DFT results

Within r2SCAN, the neutral point defect V(Sr) in Sr3Ir4Sn4 in I-42m (supercell of 33 atoms) is found to have a N(E) within ~0.4 eV of E_F of 0.491 states/eV per atom. the (110) MnCo4Ga5 surface in P4/mmm (4.0 Å thick) was studied in PBEsol+DMFT, where its largest persistent d-electron local moment in the paramagnet equals 3.648 μB and its maximum instantaneous local moment of a d shell equals 3.774 μB. Within r2SCAN, ordered GaP0.8Sb0.2 in I-4 is found to have an a of 8.820 Å, a cell length c of 5.584 Å, a ρ of 4.543 g/cm³, an average nearest-neighbor distance of 2.389 Å and a shortest nearest-neighbor distance of 2.363 Å. Within r2SCAN, the (100) Nb5Au surface in Cmmm (6.9 Å thick) is found to have a surface energy σ of 2.3 J m⁻². A (110)-oriented slab of Ta2W (thickness ≈ 9 Å, indexed as {611} in the underlying cubic cell, Nb substituted for the outermost W) was studied in PBEsol, where its average nearest-neighbor distance equals 2.661 Å, its geometric thickness (center to center of the outermost atoms) equals 8.697 Å and its first-neighbor distance from a substitutional site to the film's host atoms equals 2.601 Å. The neutral point defect Ag(Co) (next to 3 Ag, 8 Co and 1 Cu) in Co6AgCu in C2/m (supercell of 32 atoms) was studied in PBEsol, where its mean radial displacement of the defect's first coordination shell (positive outward) equals 0.084 Å and its maximum host-atom displacement equals 0.137 Å. Within PBEsol+D3, the neutral point defect K(Ag) in KMgAgSe2 in Cmme (30-atom supercell, referenced to the pure elements) (remark: doubtful: it includes the strain energy of another functional's geometry) is found to have a formation energy of -1.2 eV. Within PBEsol, Sc4Rh2NiGa in R-3m is found to have a N(E) within ~0.4 eV of E_F of 0.603 states/eV per atom. Within HSE06, Pb6Te3Se2S in Pmm2 (remark: doubtful: the cell and its end members may not have kept one structure) is found to have an enthalpy of mixing ΔH_mix from the Pmmm end members Pb2TeSe and Pb2TeS of 2.402 meV/atom. Within PBEsol, the neutral point defect V(Y) in Li2YBiTe4 in P2/m (supercell of 32 atoms) is found to have a calculated largest eigenvalue gap in the neighborhood of the Fermi level of 1.180 eV and a calculated energy gap between occupied and unoccupied states of 0.000 eV. Within r2SCAN+SOC, a neutral S vacancy (site 1 of 4) in Zr2NbMoS8 in Imm2 (24-atom cell) is found to have a N(E) within ~0.4 eV of E_F of 0.438 states/eV per atom. Ta6W5Mo in Immm was studied in EAM (force field), where its frequency of the lowest Γ-point optical mode (negative values denote imaginary frequencies) equals 82.09 cm⁻¹. Within optB86b-vdW, the point defect S(O) in Na3WO4Cl in P4/nmm (substituted fraction x = 1/16) (remark: doubtful: it includes the strain energy of another functional's geometry) is found to have a substitution energy of 2.8 eV. ZrNb2CN2 in P-3m1 was studied in TM, where its N(E) within ~0.2 eV of E_F equals 0.401 states/eV per atom. Within r2SCAN+SOC, the (101) TiNb2Ru3 surface in P4/mmm (11.6 Å thick) is found to have a work function Φ of 4.1 eV. Within PBEsol, CoPt2Cu in P4/mmm is found to have a bulk modulus B of 239 GPa. Within optPBE-vdW, the neutral point defect V(Cl) in NaSnF2Cl in P21/m (supercell of 30 atoms) is found to have a total magnetization of the cell of 1.001 μB and a highest spin magnetic moment among all atomic sites of 0.300 μB. SrPdNiSb2 in P4/nmm was studied in SevenNet-l3i5 (machine-learned potential), where its frequency of the lowest Γ-point optical mode (negative values denote imaginary frequencies) equals -59.03 cm⁻¹. Within PBEsol, the neutral point defect H(i) in ordered AlAs0.5Sb0.5 in R-3m (28-atom supercell, referenced to the pure elements) is found to have a formation energy of 0.7 eV. The point defect As(Se) (site 4 of 5) in Mo3VS3Se5 in P3m1 (substituted fraction x = 1/15) was studied in rVV10, where its substitution energy equals 1.4 eV. Within rVV10, a neutral Se interstitial in Ta2W2Se7Te in Pm (24-atom cell) is found to have a N(E) within ~0.4 eV of E_F of 0.367 states/eV per atom. Within r2SCAN, the neutral point defect H(i) in Rb2O in R-3m (supercell of 24 atoms) (remark: doubtful: the moment doesn't fit the electron count, so bands are partly filled on this k-mesh) is found to have a total magnetization of the cell of 0.778 μB and a highest spin magnetic moment among all atomic sites of 0.008 μB. Within HSE12, the point defect Mo(Ti) in Mg2TiGa in P4/mmm (substituted fraction x = 1/8) is found to have a N(E) within ~0.4 eV of E_F of 0.330 states/eV per atom. Within rev-vdW-DF2, the point defect Sc(Hf) in HfCoGe2 in P4/nmm (substituted fraction x = 1/8) (remark: doubtful: it includes the strain energy of another functional's geometry) is found to have a substitution energy of -0.3 eV. Ga3As2N in Cmc21 was studied in PET-MAD-S 1.6 (machine-learned potential), where its bulk modulus B equals 91 GPa. The neutral point defect Ca(i) in CaIn2Ga2 in I4/mmm (25-atom supercell, referenced to the pure elements) was studied in HSE06 (remark: doubtful: it includes the strain energy of another functional's geometry), where its formation energy equals 1.8 eV. the (0001) Zn4Al3 surface in P63/m (4.6 Å thick) was studied in r2SCAN, where its average nearest-neighbor distance equals 2.725 Å, its distance between the top and bottom atomic planes of the slab equals 2.626 Å and its shortest nearest-neighbor distance equals 2.711 Å. Within r2SCAN+D3(BJ), In3GaTeSe3 in Pm is found to have a cell volume per atom of 30 Å³/atom. Within r2SCAN, Cs2K2Zn4Sb3P in Cm is found to have a cell volume per atom of 32 Å³/atom. Within PBEsol+D3(BJ), the point defect Te(I) (site 1 of 2) in RbKPb2I6 in R3 (substituted fraction x = 1/18) is found to have a total magnetization of the cell of 0.986 μB and a highest spin magnetic moment among all atomic sites of 0.332 μB. The neutral point defect V(Pd) in ZrPd2Ag in P4/mmm (supercell of 32 atoms) was studied in PBEsol, where its N(E) within ~0.4 eV of E_F equals 0.452 states/eV per atom. Within SOGGA, a (001)-oriented slab of MgTaGe (thickness: approx. 14 Å, indexing: ordered cell, substitution: In for outermost Mg) is found to have a N(E) within ~0.2 eV of E_F of 0.573 states/eV per atom.